Simulation summary

When Sc17Ir6WO36 (space group P1) is calculated with r2SCAN meta-GGA, the E_f is -2.9 eV/atom.

We ran DD-RSH-CAM on BeO (space group P42/mnm) and found that its offset of the lowest direct gap above the band gap calculated with DD-RSH-CAM is 0.04 eV.

We ran optB86b-vdW on Pt₃GeBi₅ (space group P31m) and found that its magnetic moment is 0.0 μB/atom.

We ran r2SCAN meta-GGA on Zr₂RuOs (space group Fm3̄m) and found that its modulus of rigidity (G) is 99 GPa and its tensile modulus is 256 GPa.

We ran HSE06 hybrid DFT on Sr₇CrTi₆Ir₂O₂₄ (space group Cm) and found that its V/N is 12 A^3/atom.

When Mg₃TaIr₄ (space group P4/mmm) is calculated with r2SCAN meta-GGA, the E_f is -0.6 eV/atom.

We ran r²SCAN+rVV10 on a (11̄0)-oriented CuIn₃Al₈Sb₁₂ surface (space group P1) and found that its surface energy γ is 0.8 J/m².

We ran r2SCAN meta-GGA on Si₂BAs (space group R3m) and found that its bulk elastic modulus is 106 GPa.